First-principles data

W3VCN [Imm2], +3% biaxial strain in the (010) plane / PBEsol+DMFT / long-time d-shell moment in the paramagnet (maximum over sites) 0.192 μB / largest instantaneous d-shell moment m_inst 1.819 μB / mass enhancement factor 1.132
Sn2CuAu2Co [Immm], +1.5% [100] uniaxial strain / PBEsol+DMFT (remark: not the ground state) / long-time d-shell moment in the paramagnet (maximum over sites) 0.633 μB / largest instantaneous d-shell moment m_inst 1.497 μB / mass enhancement factor 1.712
NbO (niobium(II) oxide) [R-3m] / PBEsol+DMFT / long-time d-shell moment in the paramagnet (maximum over sites) 0.050 μB / largest instantaneous d-shell moment m_inst 1.523 μB / mass enhancement factor 1.126
VCdAg2Te4 [I-42m] / PBEsol+DMFT / long-time d-shell moment in the paramagnet (maximum over sites) 1.429 μB / largest instantaneous d-shell moment m_inst 2.242 μB / mass enhancement factor 2.429